First-principles data

ZrIrCo intermetallic [Imma], under biaxial strain of -1% in the (010) plane by r²SCAN => longest Co bond length in the first coordination shell 2.502 Å, relative change in the (010) interplanar spacing 0.736 %
lutetium cobalt gallium oxide LuCoGaO₄ [Cm], at 3 GPa by r²SCAN => longest Co bond length in the first coordination shell 2.305 Å, relative volume change -1.651 %
ordered Hf₀.₅Ti₀.₅CoB₃ [C2/m], at 2.5 GPa by r²SCAN => longest Co bond length in the first coordination shell 2.266 Å, relative volume change -0.905 %
molybdenum cobalt nickel silicide MoCoNi₂Si₅ [Imm2], under biaxial strain of +2% in the (100) plane by r²SCAN => longest Co bond length in the first coordination shell 2.423 Å, relative change in the (100) interplanar spacing -1.456 %
ScCoZn intermetallic [Imma], under biaxial strain of +1% in the (100) plane by r²SCAN => longest Co bond length in the first coordination shell 2.952 Å, relative change in the (100) interplanar spacing -0.981 %
scandium cobalt gallium germanide Sc₂CoGaGe [C2/m], ε_[100] = -1.5%, uniaxial by r²SCAN => longest Co bond length in the first coordination shell 2.524 Å, mean strain normal to the load axis 0.440 %
Ta3Co5 [Cmmm], -3.6% uniaxial strain along [010] by r²SCAN => longest Co bond length in the first coordination shell 2.729 Å, mean strain normal to the load axis 1.298 %
zirconium cobalt silicide Zr₂CoSi₂ [C2/m], ε_[001] = -0.75%, uniaxial by r²SCAN => longest Co bond length in the first coordination shell 2.399 Å, mean strain normal to the load axis 0.188 %